Simulation summary

The (11-20) surface of F₆Rb₂Rh in P-3m1 (11.8 Å film) was studied in r²SCAN, where its mean distance to the closest neighbouring atom equals 2.121 angstrom, its distance between the top and bottom atomic planes of the slab equals 11.29 angstrom and its shortest interatomic distance d_min equals 1.867 angstrom.